Computed values

When wurtzite-type Al₀.₇₅Sc₀.₂₅N with boron substituted on 8.33% of the cation sites (σ = 0, Al₃₂Sc₁₂B₄N₄₈ SQS (one configuration), lowest path found for P reversal of 48 f.u., no constraint on the path) is calculated with r2SCAN+rVV10, the saddle-point volume per cation site is 21.91 Å3, the c/a at the transition state is 1.502 and the theoretical energy band gap (at the transition state) is 2.91 eV.
We ran r2SCAN+rVV10 on Ce-substituted Pca2₁ Hf₀.₅Zr₀.₅O₂, 6.25% of cation sites (cell and ions relaxed to zero stress, single Hf₁₅Zr₁₅Ce₂O₆₄ SQS cell) and found that its volume per cation site is 33.99 Å3 and its average polar distortion amplitude per anion, measured from the fluorite positions is 0.280 Å.
When rock salt Al0.67Sc0.33N with Lu on 2.08% of the cation sites (stress-free, one quasi-random Al31Sc16LuN48 cell) is calculated with r2SCAN+rVV10, the volume per cation site is 18.93 Å3.
We ran r2SCAN+rVV10 on antipolar orthorhombic (Pbca) Hf0.5Zr0.5O2 with Y on 6.25% of the cation sites, Ti on 3.12% of the cation sites and compensating vacancies on 1.56% of the O sites (stress-free, one quasi-random Zr15Hf14Y2TiO63 cell) and found that its volume per cation site is 33.51 Å3.
When zinc blende Al0.75Sc0.25N with Hf on 8.33% of the cation sites and C on 8.33% of the anion sites (stress-free, one quasi-random Al32Sc12Hf4C4N44 cell) is calculated with r2SCAN+rVV10, the volume per cation site is 23.58 Å3.
When rock salt AlN with Zn on 12.5% of the cation sites and Ti on 12.5% of the cation sites (stress-free, one quasi-random Al36Zn6Ti6N48 cell) is calculated with r2SCAN+rVV10, the volume per cation site is 17.26 Å3.
We ran r2SCAN+rVV10 on B-substituted Al₀.₇₅Sc₀.₂₅N in the layered hexagonal phase, kept flat, with B at 4.17% cation-site occupancy (cell and ions relaxed to zero stress, single Al₃₄Sc₁₂B₂N₄₈ SQS cell) and found that its volume per cation site is 20.96 Å3 and its lattice constant ratio (c/a) is 1.289.
We ran r2SCAN+rVV10 on layered hexagonal (held flat) AlN with Sc on 8.33% of the cation sites (clamped to the wurtzite phase's (0001) plane at 0% biaxial strain, one quasi-random Al44Sc4N48 cell) and found that its volume per cation site is 18.87 Å3, its lattice constant ratio (c/a) is 1.406 and its average in-plane stress (positive = tensile, negative = compressive) is -33.1 GPa.
When wurtzite GaN alloyed with Ca and Nb at 33.3% and 16.7% of the cation sites, respectively (cell and ions relaxed to zero stress, single Ga₂₄Ca₁₆Nb₈N₄₈ SQS cell) is calculated with r2SCAN+rVV10, the volume per cation site is 27.62 Å3, the lattice constant ratio (c/a) is 1.532 and the average internal structural parameter u is 0.3902.
We ran r2SCAN+rVV10 on Ge-substituted Pca2₁ ZrO₂, 6.25% of cation sites (zero pressure, single Zr₃₀Ge₂O₆₄ SQS realization, uniform (no nucleation or domain walls) switching through the tetragonal phase) and found that its saddle-point volume per cation site is 33.97 Å3 and its theoretical energy band gap (at the transition state) is 4.44 eV.
We ran r2SCAN+rVV10 on O-deficient, Ca-doped monoclinic Hf₀.₅Zr₀.₅O₂ (P21/c), 3.12% of cation sites holding Ca and 1.56% of O sites empty for charge neutrality (film constrained in plane to the (111) net of the polar phase, biaxially strained by +2%, own lowest-energy orientation, alloy modeled by one Zr₁₆Hf₁₅CaO₆₃ SQS) and found that its volume per cation site is 33.73 Å3 and its average in-plane stress (positive = tensile, negative = compressive) is -2.0 GPa.
When wurtzite Al0.67Sc0.33N with In on 4.17% of the cation sites (stress-free, one quasi-random Al30Sc16In2N48 cell) is calculated with r2SCAN+rVV10, the volume per cation site is 23.40 Å3, the lattice constant ratio (c/a) is 1.534 and the average internal structural parameter u is 0.3943.
We ran r2SCAN+rVV10 on wurtzite GaN with Ca on 8.33% of the cation sites and Zr on 8.33% of the cation sites ((0001) film at -2% biaxial strain, one quasi-random Ga40Ca4Zr4N48 cell) and found that its volume per cation site is 23.53 Å3, its lattice constant ratio (c/a) is 1.657, its average internal structural parameter u is 0.3752 and its average in-plane stress (positive = tensile, negative = compressive) is -7.4 GPa.
We ran r2SCAN+rVV10 on scandium-doped tetragonal Hf₀.₅Zr₀.₅O₂ (space group P42/nmc) with Sc on 6.25% of its cation sites and compensating vacancies on 1.56% of its O sites (cell and ions relaxed to zero stress, single Hf₁₅Zr₁₅Sc₂O₆₃ SQS cell) and found that its volume per cation site is 33.09 Å3.
When Hf₀.₅Zr₀.₅O₂:Sc (Pca2₁, 6.25% cation-site substitution, 1.56% of O sites vacant for charge balance) ((111) film, in-plane biaxial strain +1%, a single quasi-random Hf₁₅Zr₁₅Sc₂O₆₃ configuration) is calculated with r2SCAN+rVV10, the volume per cation site is 33.89 Å3, the average polar distortion amplitude per anion, measured from the fluorite positions is 0.263 Å and the average in-plane stress (positive = tensile, negative = compressive) is 3.5 GPa.
We ran r2SCAN+rVV10 on Lu-substituted GaN in the layered hexagonal phase, kept flat, with Lu at 50% cation-site occupancy (cell and ions relaxed to zero stress, single Ga₂₄Lu₂₄N₄₈ SQS cell) and found that its volume per cation site is 26.50 Å3 and its lattice constant ratio (c/a) is 1.299.
When polar o-phase (Pca21) ZrO₂ containing uncompensated O vacancies at a site concentration of 1.56% (film orientation: (111), biaxial strain: -2%, cell: Zr₃₂O₆₃) is calculated with r2SCAN+rVV10, the volume per cation site is 33.03 Å3, the average polar distortion amplitude per anion, measured from the fluorite positions is 0.314 Å and the average in-plane stress (positive = tensile, negative = compressive) is -8.3 GPa.
We ran r2SCAN+rVV10 on layered hexagonal (held flat) GaN with Gd on 8.33% of the cation sites (clamped to the wurtzite phase's (0001) plane at +3% biaxial strain, one quasi-random Ga44Gd4N48 cell) and found that its volume per cation site is 23.16 Å3, its lattice constant ratio (c/a) is 1.446 and its average in-plane stress (positive = tensile, negative = compressive) is -3.8 GPa.
We ran r2SCAN+rVV10 on antipolar orthorhombic (Pbca) ZrO2 with Ni on 9.38% of the cation sites and compensating vacancies on 4.69% of the O sites (stress-free, one quasi-random Zr29Ni3O61 cell) and found that its volume per cation site is 33.54 Å3 and its net spin magnetic moment of the simulation cell, parallel initial spins is 6 μB.
We ran r2SCAN+rVV10 on Sc-substituted AlN in the layered hexagonal phase, kept flat, with Sc at 33.3% cation-site occupancy (in-plane lattice fixed to that of wurtzite (0001) at -1% biaxial strain, one Al₃₂Sc₁₆N₄₈ special quasirandom structure) and found that its volume per cation site is 20.45 Å3, its lattice constant ratio (c/a) is 1.403 and its average in-plane stress (positive = tensile, negative = compressive) is -32.4 GPa.
We ran r2SCAN+rVV10 on O-deficient, N-doped tetragonal ZrO₂ (P42/nmc) with 3.12% N on anion sites and 1.56% compensating vacancies on O sites (Zr₃₂O₆₁N₂ cell, energetically most favorable orientation of this phase when held to the polar phase's (001) plane at 0% equibiaxial strain) and found that its volume per cation site is 33.87 Å3 and its average in-plane stress (positive = tensile, negative = compressive) is 1.5 GPa.
We ran r2SCAN+rVV10 on antipolar ZrO₂ (orthorhombic, Pbca, No. 61) with cation-site occupancies of 6.25% La and 6.25% Y and a compensating O-site vacancy fraction of 3.12% (cell and ions relaxed to zero stress, single Zr₂₈La₂Y₂O₆₂ SQS cell) and found that its volume per cation site is 34.81 Å3.
When polar orthorhombic (Pca21) ZrO₂ with La on 6.25% of the cation sites and Ta on 6.25% of the cation sites (σ = 0, Zr₂₈La₂Ta₂O₆₄ SQS (one configuration), lowest path found for P reversal of 32 f.u., no constraint on the path) is calculated with r2SCAN+rVV10, the saddle-point volume per cation site is 34.61 Å3 and the theoretical energy band gap (at the transition state) is 4.26 eV.
When Si-substituted Pca2₁ Hf₀.₅Zr₀.₅O₂, 6.25% of cation sites (mechanically free, single SQS configuration Hf₁₅Zr₁₅Si₂O₆₄, uniform polarization flip, spacer layers turn polar and polar layers turn into spacers) is calculated with r2SCAN+rVV10 (remark: another path to the same state is lower), the saddle-point volume per cation site is 34.98 Å3 and the theoretical energy band gap (at the transition state) is 4.89 eV.
When polar orthorhombic (Pca21) ZrO2 with Y on 12.5% of the cation sites and Mo on 6.25% of the cation sites (stress-free, one quasi-random Zr26Y4Mo2O64 cell, uniform polarization reversal through the tetragonal structure) is calculated with r2SCAN+rVV10, the saddle-point volume per cation site is 34.78 Å3 and the theoretical energy band gap (at the transition state) is 2.26 eV.
We ran r2SCAN+rVV10 on non-polar orthorhombic (Pbcn) HfO2 with Zr on 25% of the cation sites (stress-free, one quasi-random Hf24Zr8O64 cell) and found that its volume per cation site is 36.58 Å3.
We ran r2SCAN+rVV10 on vacancy-compensated Pbcn-HfO₂ containing 6.25 at.% La and 6.25 at.% Sc on a cation basis with 3.12% of its O sites empty (cell and ions relaxed to zero stress, single Hf₂₈La₂Sc₂O₆₂ SQS cell) and found that its volume per cation site is 36.53 Å3.
When Hf₀.₅Zr₀.₅O₂:Ga (Pca2₁, 6.25% cation-site substitution, 1.56% of O sites vacant for charge balance) (uniform switching with polar-spacer interchange, (111) film, ε_biax = +2%, one quasirandom Hf₁₅Zr₁₅Ga₂O₆₃ cell) is calculated with r2SCAN+rVV10, the saddle-point volume per cation site is 33.95 Å3 and the theoretical energy band gap (at the transition state) is 4.16 eV.
We ran r2SCAN+rVV10 on wurtzite AlN alloyed with Ca and V at 4.17% and 2.08% of the cation sites, respectively (cell and ions relaxed to zero stress, single Al₄₅Ca₂VN₄₈ SQS cell) and found that its volume per cation site is 21.27 Å3, its lattice constant ratio (c/a) is 1.595 and its average internal structural parameter u is 0.3826.
When wurtzite AlN with Ga on 12.5% of the cation sites and Gd on 12.5% of the cation sites (stress-free, one quasi-random Al36Ga6Gd6N48 cell) is calculated with r2SCAN+rVV10, the volume per cation site is 22.70 Å3, the lattice constant ratio (c/a) is 1.595 and the average internal structural parameter u is 0.3827.
When zinc-blende-type AlN alloyed with Mg and Mo at cation fractions of 25% and 8.33%, respectively (cell and ions relaxed to zero stress, single Al₃₂Mg₁₂Mo₄N₄₈ SQS cell) is calculated with r2SCAN+rVV10, the volume per cation site is 22.44 Å3.
When t-ZrO₂ (space group P42/nmc) co-doped with 3.12% La and 3.12% Gd on cation sites plus 1.56% compensating V_O per O site (cell and ions relaxed to zero stress, single Zr₃₀LaGdO₆₃ SQS cell) is calculated with r2SCAN+rVV10, the volume per cation site is 34.04 Å3.